Calculated properties

crystal & space group & case & method & remark & result \\
\hline
wurtzite-type ZnO(0001) with a hydroxyl coverage of 5.6 bridging OH per nm² & - & reaction O-H* + SiCl4 → O-SiCl3* + HCl (first ligand exchange), 1.08 nm² cell & r2SCAN+rVV10 & other bonds change too; the polar slab has an unscreened field & post-reaction bond distance R(Si-O) of the newly formed bond 1.57 Å \\
C2H5 adsorbed on Ir(111) precovered with 7.8 Cl per nm² & - & 1.03 nm² cell & rev-vdW-DF2 & the layer rearranges into a higher form than its reference, and a lower one may exist; the search may have missed a lower arrangement of the layer & Bader net charge Q_ads 0.02 e; ΔΦ_ads -0.28 eV; upper end of the adsorbate's harmonic vibrational spectrum 3061 1/cm \\
adsorbed RhF6 on RhAl(110) (mixed Al/Rh termination, CH3CH(CH2)CH3 precoverage 3.0 nm⁻²) & - & 1.01 nm² cell & optB88-vdW//rev-vdW-DF2 & the same calculation in rev-vdW-DF2 missed its lab check on clean surfaces; it may split as it lands & adsorption energy, with more negative values meaning stronger binding -7.72 eV \\
gaseous Ni(NH2)2 & - & name: diamidonickel & G0W0@ωB97X-D3(BJ)//ωB97X-D3(BJ) & not checked against measurements & E_B of occupied level 1 (numbered from the HOMO, degenerate levels grouped) 8.6 eV; E_B of occupied level 2 (numbered from the HOMO, degenerate levels grouped) 8.7 eV; E_B of occupied level 3 (numbered from the HOMO, degenerate levels grouped) 9.7 eV; E_B of occupied level 4 (numbered from the HOMO, degenerate levels grouped) 9.7 eV; E_B of occupied level 5 (numbered from the HOMO, degenerate levels grouped) 9.8 eV; E_B of occupied level 6 (numbered from the HOMO, degenerate levels grouped) 10.3 eV \\
OH-terminated Si(111) (one OH per top-layer Si) & - & etch step (*Si)3Si(OH) + HF(g) + HF(g) → (*Si)3SiF + HF(g) + H2O(g) (HF replacing OH, with a second HF as the proton's relay), 1.15 nm² cell & r2SCAN+rVV10 & - & ΔE_ZPE, adsorbed reactant to TS 0.02 eV; ZPE(TS) − ZPE(separated reactants) 0.17 eV; ZPE correction to the coadsorption energy of both molecules before reaction 0.15 eV; zero-point correction ΔE_ZPE to the energy of reaction from isolated reactants to isolated products 0.01 eV \\
one Al adatom on the Se-terminated face of free-standing Janus WSSe monolayer (2H phase) & - & - & r2SCAN+rVV10 & not checked against measurements & binding energy of the free neutral atom to the sheet (positive if bound) 0.93 eV \\
an extra N atom in amorphous Ru80P20 & - & in one cell, at the highest saddle of the easiest endless path, with nearby atoms Ru 1.87, Ru 1.89, Ru 1.95, Ru 2.00 Å away, without zero-point energy & PBEsol on rescaled r2SCAN geometries & not checked against measurements; for H in metallic glasses such barriers are mostly above the measured ones; a learned potential made the glass & activation energy Q_p for permeation from gaseous N2 on a per-atom basis 1.64 eV; E_a for diffusion 1.55 eV \\
dissociation of Ni(CH2CHCH2)2* into Ni(CH2CHCH2)(CH2CHCH)* and H* on the Si-terminated NiSi2(111) surface precovered with 15.6 Si atoms/nm² & - & 1.15 nm² cell & harmonic transition-state theory on optB88-vdW//rev-vdW-DF2 & the same calculation in rev-vdW-DF2 missed its lab check on clean surfaces' barriers; the surface itself rearranges; the layer rearranges into a higher form than its reference, and a lower one may exist; may be too fast, as any rise to the separated fragments isn't counted & decadic logarithm of the forward rate coefficient in s⁻¹ at 200 °C 5.6; decadic logarithm of the forward rate coefficient in s⁻¹ at 300 °C 6.9; decadic logarithm of the forward rate coefficient in s⁻¹ at 400 °C 7.8; log10 of the reactive uptake coefficient per gas-surface collision at T = 300 °C 0.0 \\
amorphous InGaZnO4 with a surface OH density of 6.9 nm⁻² & - & reaction O-H* + SiHCl3 → O-SiHCl2* + HCl (first ligand exchange), 1.16 nm² cell & transition-state theory on HSE06-D3(BJ)//r2SCAN+rVV10 & r2SCAN+rVV10 missed its lab check on barriers; a higher saddle may lie on the way; one patch of a glass that a learned potential made & log10(r/s⁻¹) per free site from the gas at 1 Torr and 300 °C 3.8; log10(r/s⁻¹) per free site from the gas at 1 Torr and 400 °C 3.4 \\
the reaction CH3C(CH)OH* → CH3C(CH)O* + H* on Al/Ru-terminated RuAl(110) & - & - & harmonic transition-state theory on RPBE//rev-vdW-DF2 & - & decadic logarithm of the forward rate coefficient in s⁻¹ at 200 °C 7.9; decadic logarithm of the forward rate coefficient in s⁻¹ at 300 °C 8.8; decadic logarithm of the forward rate coefficient in s⁻¹ at 400 °C 9.4; log10 k_b (s⁻¹ per site, unit coverages) at 300 °C 0.7 \\
AlSb & F-43m & interstitial Pd, in the growth that favours it most, with chemical potentials relative to the elements of -1.36 eV for Pd & r2SCAN+rVV10 with HSE06 band edges & a lower state may be missing; not checked against measurements & defect formation energy ΔH_D,q (q = 0, E_F = E_V) 1.60 eV; defect formation energy ΔH_D,q (q = -1, E_F = E_V) 3.42 eV; defect formation energy ΔH_D,q (q = -2, E_F = E_V) 5.22 eV; formation energy for E_F in the middle of the band gap 1.60 eV \\
CuCl2(001) & - & reaction Cu* + PEt3(g) → Cu(PEt3)* at a top Cu atom (originally bonded to 4 Cl), 1.67 nm² cell & RPBE//r2SCAN+rVV10 & not checked against measurements; a lower magnetic state may exist; a state may be metastable; its electronic state is in doubt & reaction energy for uptake of the ligand -0.06 eV \\